Simulation summary

Q: What does HSE06 give for Pt on Ga's site in wurtzite GaN (space group P63mc) (charge +2, spin 1/2, about Cs symmetry, nucleus: Ga with 4 N at 1.93 to 2.02 Å, 3.27 Å from the atom with the most spin, mean of 2 alike) (remark: the isotropic part lacks core polarization)?
A: The principal ⁶⁹Ga hyperfine value (smallest in size) is 8.05 MHz, the principal ⁶⁹Ga hyperfine value (middle in size) is 8.69 MHz and the principal ⁶⁹Ga hyperfine value (largest in size) is 16.0 MHz.